When an Asᵢ center in 3R-molybdenum disulfide (growth conditions chosen to minimise the dopant's formation energy, As chemical potential 0 eV referenced to the element) is calculated with r2SCAN+rVV10 with HSE06 band edges (remark: a lower state may be missing; an unsure finite-size correction; not checked against measurements), the formation energy at the VBM for charge state +3 is 2.99 eV.
When O on F's site in alpha-AlF3 (R-3c) (in the growth that favours it most, with chemical potentials relative to the elements of -1.1 eV for O and -2.96 eV for F) is calculated with r2SCAN with HSE06 band edges (remark: not checked against measurements), the formation energy at the VBM for charge state +1 is 0.03 eV, the formation energy at the VBM for charge state 0 is 1.93 eV, the formation energy at the VBM for charge state -1 is 7.16 eV and the defect formation energy with EF halfway between the VBM and CBM is 1.90 eV.
We ran r2SCAN with HSE06 band edges on Ga on Cu's site in Cu2O (Pn-3m) (in the growth that favours it most, with chemical potentials relative to the elements of -2.9 eV for Ga and 0 eV for Cu) (remark: not checked against measurements) and found that its formation energy at the VBM for charge state +1 is 2.18 eV, its formation energy at the VBM for charge state 0 is 3.07 eV and its defect formation energy with EF halfway between the VBM and CBM is 3.07 eV.
When Zn on In's site in zinc-blende InP (F-43m) (in the growth that favours it most, with chemical potentials relative to the elements of -0.17 eV for Zn and -0.33 eV for In) is calculated with r2SCAN+rVV10 with HSE06 band edges (remark: not checked against measurements), the formation energy at the VBM for charge state -1 is 1.01 eV and the defect formation energy with EF halfway between the VBM and CBM is 0.30 eV.